DFT results

(101̄0) In₂GaAs₂Sb surface (P3̄m1), 3.4 Å thick
functional: HSE06
remark: doubtful: it includes the strain energy of another functional's geometry
surface energy: 0.6 J/m²